Simulation summary

cubic CsAu(110)/orthorhombic AgCuS(010) interface / r²SCAN+rVV10 with HSE06 band edges / valence band discontinuity ΔE_v (positive if higher in CsAu): -0.826 eV / conduction band discontinuity ΔE_c (positive if higher in CsAu): -0.884 eV
orthorhombic BeSiN2(010)/rhombohedral AlF3(01-12) interface / r²SCAN+rVV10 with HSE06 band edges / valence band discontinuity ΔE_v (positive if higher in BeSiN2): 3.41 eV / conduction band discontinuity ΔE_c (positive if higher in BeSiN2): -0.832 eV
cubic CuI(111)A/trigonal CaCd2As2(0001) interface / r²SCAN+rVV10 with HSE06 band edges / valence band discontinuity ΔE_v (positive if higher in CuI): -0.284 eV / conduction band discontinuity ΔE_c (positive if higher in CuI): 1.37 eV
tetragonal Ga2AsP(001) [zincblende (100)]/hexagonal MoSe2(0001) interface / r²SCAN+rVV10 with HSE06 band edges / valence band discontinuity ΔE_v (positive if higher in Ga2AsP): 0.641 eV / conduction band discontinuity ΔE_c (positive if higher in Ga2AsP): 0.999 eV
sillenite-type Bi12GeO20(100)/rhombohedral BaSiF6(10-10) interface / r²SCAN+rVV10 with HSE06 band edges / valence band discontinuity ΔE_v (positive if higher in Bi12GeO20): 3.41 eV / conduction band discontinuity ΔE_c (positive if higher in Bi12GeO20): -3.54 eV
orthorhombic GeAsSe(001)/NaCl-type TmN(100) interface / r²SCAN+rVV10 with HSE06 band edges (remark: 4f levels left out) / valence band discontinuity ΔE_v (positive if higher in GeAsSe): -1.43 eV / conduction band discontinuity ΔE_c (positive if higher in GeAsSe): -0.0905 eV
F-43m InSb(111)A on R-3c Al2O3(0001) / r²SCAN+rVV10 with HSE06 band edges / valence band discontinuity ΔE_v (positive if higher in InSb): 2.78 eV / conduction band discontinuity ΔE_c (positive if higher in InSb): -5.33 eV
I4/mmm Sr4As2O(001) on Pnma GeSe(001) / r²SCAN+rVV10 with HSE06 band edges / valence band discontinuity ΔE_v (positive if higher in Sr4As2O): 0.234 eV / conduction band discontinuity ΔE_c (positive if higher in Sr4As2O): 0.650 eV
hexagonal K3Sb(0001)/cubic Si(111) interface / r²SCAN+rVV10 with HSE06 band edges / valence band discontinuity ΔE_v (positive if higher in K3Sb): 0.119 eV / conduction band discontinuity ΔE_c (positive if higher in K3Sb): -0.128 eV
hexagonal TlInS2(0001)/rhombohedral NaInS2(10-11) interface / r²SCAN+rVV10 with HSE06 band edges / valence band discontinuity ΔE_v (positive if higher in TlInS2): 1.50 eV / conduction band discontinuity ΔE_c (positive if higher in TlInS2): -0.523 eV
orthorhombic RuP2(010)/anosovite-type Ta3N5(001) interface / r²SCAN+rVV10 with HSE06 band edges / valence band discontinuity ΔE_v (positive if higher in RuP2): 0.950 eV / conduction band discontinuity ΔE_c (positive if higher in RuP2): -0.239 eV
tetragonal Cu2HgSiTe4(110)/hexagonal WSe2(0001) interface / r²SCAN+rVV10 with HSE06 band edges / valence band discontinuity ΔE_v (positive if higher in Cu2HgSiTe4): 0.492 eV / conduction band discontinuity ΔE_c (positive if higher in Cu2HgSiTe4): -0.230 eV
cubic PbS(110)/orthorhombic CaTiO3(100) interface / r²SCAN+rVV10 with HSE06 band edges / valence band discontinuity ΔE_v (positive if higher in PbS): 2.87 eV / conduction band discontinuity ΔE_c (positive if higher in PbS): -0.617 eV
I-42d SiO2(110) on P-421m BaTe3(001) / r²SCAN+rVV10 with HSE06 band edges / valence band discontinuity ΔE_v (positive if higher in SiO2): -3.51 eV / conduction band discontinuity ΔE_c (positive if higher in SiO2): 2.94 eV
cubic NaBr(110)/cubic CdSe(110) interface, coincidence cell 3 / r²SCAN+rVV10 with HSE06 band edges / valence band discontinuity ΔE_v (positive if higher in NaBr): -1.65 eV / conduction band discontinuity ΔE_c (positive if higher in NaBr): 2.29 eV
hexagonal Na3P(0001)/cubic CaSe(100) interface / r²SCAN+rVV10 with HSE06 band edges / valence band discontinuity ΔE_v (positive if higher in Na3P): 1.02 eV / conduction band discontinuity ΔE_c (positive if higher in Na3P): -0.668 eV